| Crystal | Symmetry | System | Theory | Remark | Result |
|---|---|---|---|---|---|
| InGaZnO4 (amorphous, quench rate = 3 K/ps) | - | O atom (neighbours Ga at 1.91 Å (which has 5 O), In at 2.09 Å (6 O), Zn at 2.09 Å (5 O), In at 2.29 Å (6 O)), quenched, defect-free, sample ID 5, 1 eV broadening applied, energy calibrant: measured ZnO peak | LAK with a full core hole on r²SCAN geometries | not checked against measurements; a learned potential made the glass | O K-edge σ_abs at peak 1 of 3 0.92 Mb; O K-edge XAS peak cross-section (peak 2 of 3) 0.91 Mb; maximum cross-section of the 3rd of 3 peaks in the O K-edge absorption spectrum 0.68 Mb |
| cobalt metal | Fm-3m, #225 | surface step with line direction [010] on the (100) plane, vicinal model: unreconstructed (301), single-height steps, terrace width = 5.2 Å | GGA-PBEsol | - | decrease in step formation energy per step period upon structural relaxation 61 meV; additional missing neighbours per period along the step compared with the terraces (within 2.94 Å) 2; unit cell length along the step edge 3.46 angstrom; step height 1.73 angstrom |
| (101) surface of α-cristobalite SiO2 with 4.9 Q³ silanols/nm² | - | loss peak (mostly the O-H stretch of hydrogen-bonded OH bonded to Si; the higher in wavenumber of 2 such) in the infrared difference spectrum (after less before, reacting groups only, field normal to the surface, 20 cm-1 line width) of the step Hf-O-H* + TiCl4 → Hf-O-TiCl3* + HCl (earlier: HfCl4 binds at O-H and loses Cl as HCl, then H2O replaces the grafted group's Cl with OH, releasing HCl (three times)), 1.6 nm² supercell | r²SCAN+rVV10 | not checked against measurements; the product may have lower forms | I_IR lost per cell (one line of equal height) 380 km/mol |
| monoclinic HfO2 | P21/c | Nb on Hf's site next to interstitial H, in its lowest form at each charge | HSE | the supercell may bias an open shell's anisotropy; not checked against measurements | formation energy shift per percent of tensile biaxial (001) strain, q = -1, at E_F = E_V -109 meV/%; ∂E_form/∂ε for [100] uniaxial loading with free lateral relaxation, tensile strain positive, charge -1, Fermi energy at the VBM -61 meV/% |
| CH3CH2OH(ad) on a Ru(0001) slab preloaded with 2.5 acac ligands per nm² | - | 1.59 nm² cell, acac: acetylacetonate | r²SCAN+rVV10//rev-vdW-DF2 | the same calculation in rev-vdW-DF2 missed its lab check on clean surfaces; the clean surface's cell may differ in width | coverage-induced change in adsorption energy from the clean surface (positive if weaker) -0.05 eV |
| additional B adatom on Rh(211) already carrying 11.2 B atoms/nm² | - | 1.78 nm² surface supercell | optB88-vdW//rev-vdW-DF2 | the same calculation in rev-vdW-DF2 missed its lab check on clean surfaces | formation energy with BH3(g) and H2(g) as reference states -1.06 eV |
| rhodium aluminide | Pm-3m, #221 | Cd diffusion by exchange with a vacancy, substitutional on the Al site, paired with an Al vacancy, chemical potentials limited by the elemental phases or spontaneous vacancy formation, competing compounds neglected | PBEsol on r²SCAN geometries | the same calculation in r2SCAN missed its lab check; diffusion in real samples may be far faster | E_a for diffusion, equilibrium c_v, Rh-rich 2.30 eV; E_a for diffusion, equilibrium c_v, Al-rich 4.23 eV |
| α-Al2O3 | R-3c | C on O's site next to F on O's site, charge 0, spin 1/2, about C1 symmetry, nucleus: C with 4 Al at 1.90 to 1.97 Å, part of the defect and with the most spin | PBEsol on HSE06 geometries | - | isotropic HFCC for ¹³C 33.8 MHz; b(¹³C) (where A∥ = a + 2b) 61.7 MHz; Voronoi spin population of the atom 0.698 electrons |
| gas-phase reaction MoCp2 + Si(OOH)(OSiH3)3 → MoH(OOSi(OSiH3)3)Cp2 | - | second reactant: a molecular model of a hydroperoxide; surface modeled: silica | transition-state theory with Eckart tunneling on PW6B95-D3(BJ)//ωB97X-D3(BJ) | not checked against measurements; needs a change of spin, so may be far slower; another path, which needs no crossing of spins, may set the rate | log10 of the high-pressure rate constant k_∞ (cm³ molecule⁻¹ s⁻¹) on the singlet potential energy surface at T = 100 °C -18.3; log10 of the high-pressure rate constant k_∞ (cm³ molecule⁻¹ s⁻¹) on the singlet potential energy surface at T = 200 °C -18.1; log10 of the high-pressure rate constant k_∞ (cm³ molecule⁻¹ s⁻¹) on the singlet potential energy surface at T = 300 °C -18.0; log10 of the high-pressure rate constant k_∞ (cm³ molecule⁻¹ s⁻¹) on the singlet potential energy surface at T = 400 °C -17.9 |
| pristine Ni(111) | - | ordered monolayer of the alkyne C14H26 (R-C≡CH → RCC* + ½ H2, R = dodecyl), 1-molecule cell, 3.85 molecules/nm² | rev-vdW-DF2 | this kind of calculation missed its lab check | adlayer thickness from the outermost atom of the uncoated surface to that of the adsorbates, disregarding hydrogen 12.4 angstrom |
| m-zirconium(IV) oxide | - | Ag_Zr, charge +2, spin 1/2, about C1 symmetry, nucleus: Zr with 7 O at 2.03 to 2.28 Å, 2.17 Å from the atom with the most spin | HSE | a lower, rearranged state exists | ⁹¹Zr nuclear quadrupole coupling constant (NQCC) -22.0 MHz; η_EFG 0.48; Voronoi spin population of the atom -0.013 electrons; s-orbital spin population in the atom's PAW sphere -0.002 electrons; net p-electron spin within the atom's projector augmented-wave sphere -0.001 electrons; d contribution to the site's PAW-sphere spin magnetisation -0.009 electrons |
| Ar at the Σ13 (431)[-111] symmetric tilt grain boundary in bcc Mo | - | one solute atom per 1.01 nm² | r²SCAN | only its sign was checked against measurements | Rice-Wang strengthening energy per solute atom (positive = strengthening, negative = embrittling), solute in its most stable site on either fracture surface -6.66 eV; Δ(2γ_int), solute at its most stable site on either fracture surface -1.05 J/m2 |